First-principles data

* RbUAuSe3(110) surface [Cmcm], 11.9 Å thin film: DFT (PBEsol) calculated energy gap 0.00 eV
* AuCrTe2(10-10) surface [R-3m], 5.7 Å thin film: hybrid DFT (HSE06) calculated energy gap 0.00 eV
* Y2PtTe(11-20) surface [R-3m], 10.2 Å thin film: hybrid DFT (HSE06) calculated energy gap 0.00 eV
* Cs2TlSb(100) surface [Imm2], 9.2 Å thin film: DFT (PBEsol) calculated energy gap 0.73 eV
* ordered W0.6Mo0.4S2 [Cm]: r2SCAN+D3(BJ) calculated energy gap 1.08 eV
* LaSc2Rh9 [C2/m]: hybrid DFT (HSE06) calculated energy gap 0.00 eV
* TbAl2Ge2(11-20) surface [P-3m1], 4.2 Å thin film: DFT (r2SCAN) calculated energy gap 0.00 eV
* Hf3TiBi4 [Pmmn]: DFT-LDA calculated energy gap 0.00 eV
* Hf3N(10-10) surface [R-3c], 8.0 Å thin film: hybrid DFT (HSE06) calculated energy gap 0.00 eV
* ordered Zr0.6Ti0.4N [I4/mmm]: hybrid DFT (HSE06) calculated energy gap 0.00 eV
* Li2SrSnSe4 [I-42m], (100) surface, 7.0 Å film: DFT (PBEsol) calculated energy gap 2.27 eV
* ZrNbTe4 [C2/m], free-standing 2D crystal, 2 layers thick: HSE06+D3(BJ) calculated energy gap 0.00 eV
* MgZn5O6 [C2/m]: DFT (PBEsol) calculated energy gap 1.26 eV
* Ag5Al2 [I4/mmm]: HSEsol calculated energy gap 0.00 eV
* LaRuGe [P4/nmm], (100) surface, 8.6 Å film: hybrid DFT (HSE06) calculated energy gap 0.00 eV
* ordered Hf0.8Ti0.2C, slab model of the (100) surface, thickness ≈ 7 Å, indexed as {310} in the underlying cubic cell, Si substituted for the outermost C: hybrid DFT (HSE06) calculated energy gap 0.00 eV
* Pt5Zn4Ga [P4/mmm], (101) surface, 8.4 Å film: hybrid DFT (HSE06) calculated energy gap 0.00 eV
* Pb2HgO2Cl2(010) surface [C2/m], 7.8 Å thin film: DFT (r2SCAN) calculated energy gap 3.04 eV
* CaLaS2(110) surface [P4/mmm], 11.5 Å thin film: DFT (PBEsol) calculated energy gap 0.00 eV
* Ag3CuAl2(110) surface [P4mm], 10.7 Å thin film: DFT (PBEsol) calculated energy gap 0.00 eV
* LuScC3N6 [R3]: TASK calculated energy gap 4.25 eV
* FePb2C6N6 [P-3]: r2SCAN+rVV10 calculated energy gap 3.72 eV
* K2PdS2 [Cmc21], (010) surface, 5.7 Å film: hybrid DFT (HSE06) calculated energy gap 2.05 eV
* RaPtCl6 [R-3m]: hybrid DFT (HSE06) calculated energy gap 3.04 eV
* LiTl2TiCl6 [R-3]: DFT (PBEsol) calculated energy gap 0.00 eV
* TaMoO4 [I41md], (100) surface, 3.4 Å film: PBEsol+DMFT calculated energy gap 0.00 eV
* FeCo4Ni8(100) surface [C2/m], 11.6 Å thin film: hybrid DFT (HSE06) calculated energy gap 0.00 eV
* LaCrCl2F4 [I4/mmm]: PBEsol+DMFT calculated energy gap 3.13 eV
* CoRuAg3Cu3 [P2/m]: DFT (r2SCAN) calculated energy gap 0.00 eV
* Pt5Al(100) surface [C2/m], 22.9 Å thin film: HISS calculated energy gap 0.00 eV
* Y3ScAg2(101) surface [P4/mmm], 17.0 Å thin film: DFT-LDA calculated energy gap 0.00 eV
* Ti3V2N4 [C2/m]: BEEF-vdW calculated energy gap 0.00 eV